DFT results

a-SiO2 with a surface OH coverage of 4.1 per nm², reaction O-H* + MoOCl4 → O-MoCl4(OH)*, 1.45 nm² surface unit cell
functional: r²SCAN+rVV10
remark: one patch of a glass that a learned potential made; the product is barely a minimum; the slab has a lower form
d_H-O (new bond, product state): 1.06 Å
d_Mo-O (new bond, product state): 1.92 Å